Simulation summary

Crystal  Space group  Method  Result
bismuth magnesium oxide Bi2MgO6  P-31m, no. 162  r2SCAN+rVV10  theoretical density 7.27 g cm⁻³; ΔE vs. competing phases 206 meV atom⁻¹; cohesive energy 3.93 eV per atom
Mo-Be compound Mo3Be2  P4/mbm, no. 127  r2SCAN  theoretical density 8.19 g cm⁻³; ΔE vs. competing phases 16 meV atom⁻¹; cohesive energy 5.07 eV per atom; DOS at the Fermi level 0.36 per eV per atom
barium silver rhenium oxide Ba2AgReO6  Fm-3m, no. 225  r2SCAN  theoretical density 7.34 g cm⁻³; ΔE vs. competing phases 20 meV atom⁻¹; cohesive energy 5.34 eV per atom
palladium indium oxide PdIn2O4  Immm, no. 71  r2SCAN+rVV10  theoretical density 7.20 g cm⁻³; ΔE vs. competing phases 120 meV atom⁻¹; cohesive energy 4.44 eV per atom
beryllium palladium chloride BePdCl6  P1, no. 1  r2SCAN  theoretical density 2.72 g cm⁻³; ΔE vs. competing phases 20 meV atom⁻¹; cohesive energy 2.87 eV per atom
ScHf2NbC3N  R3m, no. 160  r2SCAN  theoretical density 9.51 g cm⁻³; ΔE vs. competing phases 14 meV atom⁻¹; cohesive energy 7.62 eV per atom; DOS at the Fermi level 0.19 per eV per atom
Sr2ScAsO6  Fm-3m, no. 225  r2SCAN  theoretical density 5.45 g cm⁻³; ΔE vs. competing phases 24 meV atom⁻¹; cohesive energy 5.62 eV per atom
radium hafnium nitride Ra5Hf12N18  P-31m, no. 162  r2SCAN  theoretical density 11.19 g cm⁻³; ΔE vs. competing phases 82 meV atom⁻¹; cohesive energy 6.42 eV per atom; DOS at the Fermi level 0.12 per eV per atom
Li3Zn4GaAl2Si10S10  C2/m, no. 12  r2SCAN+rVV10  theoretical density 2.81 g cm⁻³; ΔE vs. competing phases 42 meV atom⁻¹; cohesive energy 4.14 eV per atom
Ta-W-Au compound Ta2WAu2  I4/mmm, no. 139  optB86b-vdW  theoretical density 18.32 g cm⁻³; ΔE vs. competing phases -24 meV atom⁻¹; DOS at the Fermi level 0.50 per eV per atom
cadmium beryllium selenide CdBeSe2  P41212, no. 92  r2SCAN+rVV10  theoretical density 5.09 g cm⁻³; ΔE vs. competing phases 78 meV atom⁻¹; cohesive energy 3.41 eV per atom
magnesium rhenium nitride MgRe2N4  Pnnm, no. 58  r2SCAN+rVV10  theoretical density 10.13 g cm⁻³; ΔE vs. competing phases -221 meV atom⁻¹; cohesive energy 5.87 eV per atom